Simulation summary

| crystal | symmetry | case | functional | remark | result |
|---|---|---|---|---|---|
| short-circuited RuAl(110)/Hf0.5Zr0.5O2(001)/RuAl(110) capacitor with a ferroelectric Pca2_1 film | - | 8 cation planes thick, ordered alloy, CsCl-type RuAl strained to fit the film, abrupt single-domain model, polarization counted from cubic fluorite, with 1/2 O added and 1/2 H added for each outermost cation at its top interface, polarized away from the top interface | LDA on r2SCAN+rVV10 geometries | not checked against measurements; includes any change in the interface's reconstruction | energy change from the stoichiometric interface (relative to O2 and H2 at 0 K, uncorrected) -4.59 eV per OH added |
| B in an interstitial site at the commensurate RhAl(110)/low-quartz SiO2(0001) interface with O termination on the SiO2 side | - | 1.25 nm² of interface per solute atom, surface cell ratio 10:6, relative rotation 0°, residual SiO2 strain 0.9% / -1.1% | GGA-PBEsol | the same calculation in r2SCAN missed its lab check; an idealized interface, with no sites tried inside the SiO2; the partner has distorted; a lower structure may exist; the fracture surfaces are metastable; the conductor would break within itself first; the bare oxygen-rich face may have a lower form | Rice-Wang change in the work of separation per solute atom (negative if embrittling) (solute on the RhAl fracture surface) 0.47 eV |
| monoclinic ZrO2 | P21/c | Mo on Zr's site, charge -1, spin 3/2, about C1 symmetry, nucleus: Zr with 7 O at 2.06 to 2.27 Å, 3.18 Å from the atom with the most spin | DD-PBE0 on HSE06 geometries | hardly checked against measurements for such a metal; the isotropic part lacks core polarization | axial ⁹¹Zr hyperfine coupling b (A∥ = a + 2b) -0.26 MHz |
| Ge(100)-p(2×2) (clean, buckled dimers) | - | C atom (in C3H8N; bonded to 3 H and N) of the adsorbed product of the step Hf(NEtMe)4 → Hf(NEtMe)3* + NEtMe*, coverage = 0.78/nm2 | r2SCAN ΔSCF on r2SCAN+rVV10 geometries | not checked against measurements; the product may have lower forms | core-level C 1s binding-energy shift (relative to C bonded to 3 H and N in gaseous Hf(NEtMe)4, a mean over 4 such atoms) -0.62 eV; initial-state part of the C 1s shift (relative to C bonded to 3 H and N in gaseous Hf(NEtMe)4, a mean over 4 such atoms) 0.89 eV; final-state (screening) part of the C 1s shift (relative to C bonded to 3 H and N in gaseous Hf(NEtMe)4, a mean over 4 such atoms) -1.51 eV |
| a Si vacancy near the interface of Al2O3 on Si(001) | - | 0.2 Å into the Si from interface 1, the upper (001) face of Si against Al2O3, at a site bonded to 2 O + 2 Si | HSE | one site in one model; one charge is only metastable; includes a wider rearrangement of the stack; the carrier is trapped on other atoms nearby; its rebonding leaves an atom further out short of a bond; this method missed its lab check | transition level above valence band of Si (0/-2) 1.60 eV; transition level below conduction band of Si (0/-2) -0.47 eV; transition level above valence band of amorphous Al2O3 (0/-2) 3.79 eV; transition level below conduction band of amorphous Al2O3 (0/-2) 1.65 eV |
| F on N's site with added H near the interface of Si3N4 on the polar faces of GaN | - | 1.2 Å into the GaN from interface 1, the Ga face, (0001), of GaN against Si3N4 | TASK | one site in one model; a metastable level in HSE06; includes a wider rearrangement of the stack; its rebonding leaves an atom further out short of a bond; the same calculation in HSE06 missed its lab check | transition level above valence band of GaN (0/-1) 3.00 eV |
| α-cristobalite SiO2(101) with 4.9 single silanols per nm² | - | reaction O-W(NtBu)2(NMe2)* + OH → O-W(NtBu)2(OH)* + NMe2 (ligand's substitution by a radical; following O-H* + W(NtBu)2(NMe2)2 → O-W(NtBu)2(NMe2)* + HNMe2; the grafted W is bonded to one O of the surface), 1.63 nm² cell | rev-vdW-DF2//r2SCAN+rVV10 | not checked against measurements | reaction energy (from the separated reactants to the separated products) -1.10 eV; reaction energy (from the separated reactants to the separated products, at the best site found) -1.17 eV; reaction energy (from the separated reactants to the adsorbed products, before desorption) -1.76 eV; desorption energy of the gaseous product 0.67 eV |
| prereaction complex for the ligand exchange MoF5(g) + SiH(CH3)3(g) → MoHF4(g) + SiF(CH3)3(g) | - | calculated as a doublet | PW6B95-D3(BJ)//ωB97X-D3(BJ) | not checked against measurements | enthalpy at 298 K relative to the separated reactants -54.4 kJ/mol |